First-principles data

| Formula | Space group | System | Theory | Remark | Result |
|---|---|---|---|---|---|
| C (carbon) | No. 227 | screw-oriented perfect dislocation, b = 1/2⟨110⟩, line direction ⟨110⟩, lowest-energy core found, periodic dislocation dipole, core separation 10 Å | HSE06 on r2SCAN geometries | not checked against measurements; a split core, whose energy depends on the cell; the lowest structure's cores lie off even spacing, which raises its energy a little | line energy (core and elastic parts) 3.168 eV/Å |
| (103) symmetric tilt grain boundary with tilt axis [010] in C11b WSi$_{2}$ | - | - | RPBE | not checked against measurements | work of separation 3.61 J/m² |
| gas-phase reaction MoH2Cp2 → MoH2Cp + Cp | - | - | PBE0-D3(BJ) | not checked against measurements; a ground state's spin is unsure | reaction enthalpy at 298 K 483.1 kJ/mol; reaction entropy at 298 K and 1 bar 260 J/(mol K) |
| 2-atom Ir cluster on bare C54-TiSi2(001) | - | lowest-energy configuration found, surface reaction allowed | RPBE | the same calculation in r2SCAN+rVV10 missed its lab check; may include a change of the surface itself; it reacts with the surface, and a lower structure may well be missing; the thin slab distorts; the surface is metastable, as it has a lower form | binding energy per atom against isolated adatoms (positive if bound) -0.23 eV; energy per atom relative to the bulk metal -0.79 eV; binding energy per atom against free atoms (positive if bound) 7.32 eV |
| In-Ga-Zn oxide (amorphous, 1:3:6 metal atomic ratio) | - | In atom (bonded to 5 O; 3.62 Å from the defect) at an O vacancy holding one H (charge +1; as H on metal; the missing O was bonded to 2 In, 1 Ga and 1 Zn; nearest metals In at 1.8 Å, Zn at 2.2 Å, Ga at 2.2 Å, In at 2.5 Å and Zn at 3.4 Å) | HSE06 on r2SCAN geometries | such values missed their lab check, which had only other elements; a learned potential made the glass; includes a lasting rearrangement of the glass | quadrupole coupling C_Q of ¹¹⁵In 281 MHz |
| gas-phase reaction NbCl4(NEt2) → NbCl4 + NEt2 | - | - | CCSD(T)//PBE0-D3(BJ) | not checked against measurements | bond dissociation enthalpy at 298 K 261.0 kJ/mol |
| 4H-SiC | P63mc | interstitial Ti, net spin 3 μB at charge +1 and 2 μB at charge 0 | hybrid DFT (HSE06) | the spin is unsure; such energies were too low in their lab check | vertical emission energy if radiative (electron capture at charge +1) 0.09 eV; vertical photoionization energy (electron release from charge 0) 0.62 eV; vertical emission energy if radiative (hole capture at charge 0) 2.52 eV; vertical photoionization energy (hole release from charge +1) 3.05 eV |
| amorphous HfO$_{2}$ bearing 6.7 OH groups per square nanometer | - | O atom (bonded to C, and to Hf of the surface) of intact adsorbed CF3COOH, adsorbate coverage of 0.84 per nm² | r2SCAN on r2SCAN+rVV10 geometries | one small patch, and a learned potential made the glass; at best metastable, as a reacted form is lower; a bond of the surface opens | Bader charge of O (ground state) -1.29 e; Bader charge of O (with the core hole, counting its charge) -0.73 e; adsorbate's gain of Bader electrons with the core hole (which overstates the charge transfer) 0.30 |
| Rh(111) (clean surface) | - | O atom (bonded to O, and to 2 Rh of the surface) of intact adsorbed O2, adsorbate coverage of 1.01 per nm² | PBEsol ΔSCF on r2SCAN+rVV10 geometries | not checked against measurements | core-level O 1s binding-energy shift (relative to O bonded to 2 H in gaseous H2O, after adding the adsorbate-free surface's work function) -3.06 eV |
| the aqueous reaction H2O2 + SiH4 → H2O + SiH3(OH) | - | undissociated molecules at 1 mol/L in pure water, no explicit solvent | LC-ωPBE-D3(BJ)/SMD//B3LYP-D4 | checked against only a few measurements | Gibbs energy of reaction at 25 °C -413.0 kJ/mol |
| amorphous SiO$_{2}$ surface bearing 4.1 OH groups per nm² | - | reaction O-[C3H9Si]* + AlMe3 → O-AlMe2* + [C3H9Si]Me (AlMe3 = trimethylaluminium) at a full inhibitor layer of (dimethylamino)trimethylsilane (bound by SiMe3(NMe2) + H* → SiC3H9* + C2H7N; 2.8 per nm²), 1.45 nm² slab cell, gas phase at 10 Pa | transition-state theory on HSE06-D3(BJ)//r2SCAN+rVV10 | not checked against measurements; one patch of a glass that a learned potential made; the slab has a lower form; with estimated vibrations | log10 of the rate constant of the reaction from the adsorbed state in s⁻¹ (250 °C) -9.0 |
| lone Ni atom on free-standing graphene with a six-atom hole made by deleting a single ring | - | landing site, 66 atoms in the sheet supercell | r2SCAN+rVV10 | - | work function (on the atom's side) 4.92 eV |